## KTi2TaO6 [P4mm]
MACE-MPA-0 (machine-learned potential) results
remark: not the ground state
volume: 15 Å³/atom

## O3S3W2 [Cmm2], under 4 GPa
PBE results
remark: doubtful
density of states within about 0.2 eV of the Fermi level: 0.125 states/eV per atom

## InGa2Al2As5 [I-4m2], +3% biaxial strain in the (001) plane, other dimensions held
r²SCAN+D3(BJ) results
calculated band gap: 0.7 eV

## ordered Ga0.75Al0.25Sb [P3m1]
PBEsol results
formation energy: -0.1 eV/atom

## O6Pb2SnTi [Pmm2], (001) plane strained biaxially by -0.8%
LDA results
mean electron effective mass: 0.76 m_e

## Al7Ni [I4/mmm]
LDA results
lowest optical phonon at the zone centre (negative if imaginary): 82.20 cm⁻¹

## Ga3N6Sc2Y [C2/m]
PBEsol results
formation energy: -1.0 eV/atom

## CaCr2Ge2 [Fddd]
PBE results
net magnetic moment: 0.0 μB/atom

## ordered Sc0.5In0.5N [C2/m]
PBE results
shortest distance from Sc to its first shell of neighbours: 2.252 Å
longest distance from Sc to its first shell of neighbours: 2.310 Å

## PdPtSiV [Pmc2_1]
WC results
net magnetic moment: 0.3 μB/atom

## Cd5HgS3Se3 [P3m1]
Stillinger-Weber (force field) results
lowest optical phonon at the zone centre (negative if imaginary): 34.35 cm⁻¹

## CoLuRh [Imma], (001) plane strained biaxially by +3%
RPBE results
density of states within about 0.2 eV of the Fermi level: 1.061 states/eV per atom
spin polarisation near the Fermi level: -31.62 %
largest spin moment on one atom: 1.307 μB